Simulation summary

Calculations on Mg on Ga's site with added H near the interface of amorphous Al2O3 on amorphous InGaZnO4 (2.3 Å into the amorphous InGaZnO4 from interface 1) with HSE06 (remark: one site in one model; this method missed its lab check) yield an isotropic HFCC (17O) of the atom with the largest spin population, charge state +1 of -53.5 MHz.